DFT results

Crystal & Case & Functional & Remark & Result \\
\hline
diamond (C) & Ca on a lattice site (CaC), q = +2, spin state 2S = 2 & HSE06 (partly with r2SCAN force constants) + T-matrix & not checked against measurements; leaves out scattering by the defect's spin or reorientation; rough, as its spin state depends on the k-points & frequency of the lowest phonon-scattering resonance, sharp or broad, determined from scattering phase shifts 4.4 THz \\
amorphous SiO2 slab bearing 4.1 OH per square nanometer of surface & band of the Si-O stretch of OH bonded to Si (mixed with the Si-O stretch of O bonded to Hf and Si; the higher in wavenumber of 2 such; one mode per cell) at the reacting site after the step O-H* + O-HfI3* → (O)2HfI2* + HI (earlier: HfI4 binds at O-H and loses I as HI), cell covering 1.5 square nanometres & PBEsol & not checked against measurements; one small patch, and a learned potential made the glass; the product may have lower forms; rough, from few k-points & IR intensity per cell summed over both in-plane directions 410 km/mol \\
the reaction CH3CH2NHCH3* → CH3CHNHCH3* + H* on Co/Si-terminated CoSi2(110) & - & harmonic transition-state theory on optB88-vdW//rev-vdW-DF2 & the same calculation in rev-vdW-DF2 missed its lab check on barriers & log10 of the forward rate constant in s⁻¹ at 200 °C 2.9; log10 of the forward rate constant in s⁻¹ at 300 °C 4.6; log10 of the forward rate constant in s⁻¹ at 400 °C 5.7; base-10 logarithm of the per-site reverse rate constant in s⁻¹ at 300 °C and unit coverages 3.6; log10 of the fraction of gas-phase collisions with the surface that lead to reaction at 300 °C -2.1 \\
clean Ir(111) surface & Cl atom (bonded to W) of intact adsorbed WOCl4, adsorbed at an areal density of 0.98/nm² & r2SCAN ΔSCF on r2SCAN+rVV10 geometries & not checked against measurements; partly dissociated, with a bond stretched by over 18%; at best metastable, as a reacted form is lower & Cl 2p3/2 BE shift, initial-state part (adsorbate-free surface WF added, reference: Cl bonded to W in gas-phase WOCl4) -0.36 eV \\
elementary step Al(C2H5)2(Cp)* -> Al(C2H5)(Cp)* + C2H5* on the Al/Ru-terminated RuAl(110) slab & - & rev-vdW-DF2 & this method missed its lab check; an adsorbate's ring lies on the surface, and has nearly left its metal & Ea from the adsorbed reactant 0.09 eV \\
single oxygen vacancy flanked by 2 N that substitute for 2 O, near the interface of amorphous La2O3 on amorphous SiO2 & d_int = 0.5 Å (in a-La2O3, from interface #1) & HSE06 & one site in one model; this method missed its lab check & isotropic N-14 hyperfine coupling constant of the atom with the largest spin density, charge state +3 19.2 MHz \\
3C-GaP & Cr atom occupying a Ga lattice site (CrGa), charge -2, spin 5/2, about Td symmetry, nucleus: P with 3 Ga at 2.31 Å and 1 Cr at 2.40 Å, 2.4 Å from the atom with the most spin, mean of 4 alike & PBEsol on HSE06 geometries & - & spin density integrated over the atom's Voronoi cell 0.063 electrons \\
Si-O bond of Si(OH)3-OB(OH)2 (model cluster of borosilicate glass) cleaved in water by two HF units & 3 additional explicit water molecules, 1 M preassociated etchant, associative pathway & ωB97M-V/SMD//B3LYP-D4 & this method missed its lab check & reactant-complex free energy at 25 °C, referenced to the free reactants 22.5 kJ mol⁻¹; Gibbs free energy of the first transition state (Si-F bond formation and 3 H transfers) relative to the separated reactants at 25 °C 58.3 kJ mol⁻¹; relative free energy ΔG of the adduct IM1 at 25 °C (separated reactants taken as zero) 34.8 kJ mol⁻¹; ΔG(IM2) relative to isolated reactants (adduct, T = 25 °C) 29.3 kJ mol⁻¹; TS3 free energy vs. free reactants (Si-O bond rupture, 25 °C) 36.1 kJ mol⁻¹; free energy of the product complex with respect to the isolated reactants at 25 °C 8.2 kJ mol⁻¹ \\
single-layer WS2 stacked on polar single-layer CuBiP2S6 & 2×2 on 1×1, polar layer lattice-matched by strain and polarized toward WS2, contact on its copper side & rev-vdW-DF2 & not checked against measurements; this method probably binds layers somewhat too strongly & interlayer binding energy Eb 17.88 meV/Å^2 \\
4H-CSi & O–Si complex (O_i–Si_C), 4H polytype, charge -1, spin 1/2, on the hexagonal site of C, about Cs symmetry, nucleus: Si with 3 C at 1.86 to 1.89 Å and 1 Si at 2.22 Å, 2.22 Å from the atom with the most spin & HSE06 & this charge is never the stable one; the isotropic part lacks core polarization & ²⁹Si principal hyperfine coupling constant (smallest in magnitude) -151 MHz; median-magnitude eigenvalue of A(²⁹Si) -153 MHz; ²⁹Si HF tensor principal value Aii (largest in magnitude) -238 MHz \\
bare β-Ga2O3(010) & ordered monolayer of C6H6O (R-OH → RO* + H*, R = phenyl, H* on a surface anion), 2.91 × 10¹⁴ molecules/cm², 2 per cell & r2SCAN+rVV10 on rev-vdW-DF2 geometries & this kind of calculation missed its lab check; such changes were mostly too negative & coating-induced vacuum level shift without band bending -0.97 eV \\
gas-phase dissociative electron attachment e⁻ + As(NH2)(NHtBu)2 → As(NH2)(NHtBu)⁻ + NHtBu & - & r2SCAN-D4//ωB97X-D3(BJ) & not checked against measurements & 0 K thermochemical limit for the reaction 1.85 eV \\